With DFT-r2SCAN, we obtain for a neutral Sc-on-Mg antisite in Mg2ScZn9 (C2/m) (36-atom cell) a near-Fermi-level density of states (DOS, window half-width ≈ 0.4 eV) of 0.319 states/eV per atom.